With r²SCAN, we obtain for the (001) surface plane of VP4 [C2/c] (5.4 Å thick film) an average nearest-neighbor distance of 2.210 Å, a slab thickness between the outermost nuclei of 3.825 Å and a shortest interatomic distance of 2.182 Å.
Calculations on the (100) surface of Sc4SiPS2 [I-4m2] (10.5 Å film) with r²SCAN yield an average nearest-neighbor distance of 2.590 Å, a slab thickness between the outermost nuclei of 8.373 Å and a shortest interatomic distance of 2.522 Å.
Calculations on the (100) surface plane of MoMn2B4 [Immm] (4.5 Å thick film) with PBEsol yield an average nearest-neighbor distance of 1.932 Å, a slab thickness between the outermost nuclei of 3.032 Å and a shortest interatomic distance of 1.725 Å.
With r²SCAN, we obtain for the (010) surface of Al2B2N3As [Cm] (6.6 Å film) an average nearest-neighbor distance of 1.605 Å, a slab thickness between the outermost nuclei of 6.104 Å and a shortest interatomic distance of 1.352 Å.